r2SCAN+rVV10 run on SiO2(101) (α-cristobalite, 4.9 single silanols/nm²), band of the Si-O stretch of OH bonded to Si (mixed with the motion of the slab's own bonds; 2 modes per cell) at the reacting site before the step O-HfI3* + NH3 → O-HfI2(NH2)* + HI (earlier: HfI4 binds at O-H and loses I as HI), 1.6 nm² per periodic cell (remark: such values missed their lab check in r2SCAN+rVV10) finished: lowest harmonic frequency in the band = 958 cm-1, ω_harm (highest mode of the band) = 987 cm-1, harmonic vibrational wavenumber for light polarised along the surface normal = 959 cm-1, harmonic vibrational wavenumber for polarisation in the surface plane = 976 cm-1